crystal & space group & case & functional & remark & reorganisation energy λ for q = -1, starting at the q = -2 equilibrium geometry [eV] & Huang–Rhys factor on the q = -1 potential energy surface, starting from the q = -2 structure & ħΩ (charge -1, -1/-2 configuration coordinate) [meV] & ħΩ (charge -2, -1/-2 configuration coordinate) [meV] \\
\hline
monoclinic hafnium oxide & P2_1/c, no. 14 & O monovacancy, O site in a shell of 4 Hf, mean radius 2.20 Å, charge states -1 and -2 with net moments of 1 μB and 2 μB respectively & HISS & the spin is unsure; such values missed their lab check & 0.80 & 21 & 29 & 28 \\